MACE-MPA-0 (machine-learned potential) run on NbNaO₃ in R3m, #160, +1.6% biaxial strain in the (0001) plane finished: elastic strain energy = 4.748 meV per atom, avg. in-plane stress (+ = tension) = 3.549 GPa
PBEsol run on PbCsI₂Br in Pmmm, #47, started as P21/m finished: ΔH_f = -1.23 eV/atom